Simulation summary

(11-20)-oriented hexagonal-diamond germanium surface, 6.1 Å thick hydrogen-passivated film; SevenNet-l3i5 (machine-learned potential); surface energy relative to the bulk and H2 molecules 0.446 J/m²
(11-20)-oriented ordered Si0.5Ge0.25Sn0.25 surface (R3m), 4.1 Å thick hydrogen-passivated film; DFT (PBEsol); surface energy relative to the bulk and H2 molecules 0.236 J/m²
(010)-oriented Ge3 Si2 Sn1 surface (Imm2), 18.4 Å thick hydrogen-passivated film; DFT (PBE); surface energy relative to the bulk and H2 molecules 0.242 J/m²
(10-10)-oriented 2H-silicon carbide surface (P63mc), 13.3 Å thick hydrogen-passivated film; DFT (PBE) (remark: doubtful: it includes the strain energy of another functional's geometry); surface energy relative to the bulk and H2 molecules -0.071 J/m²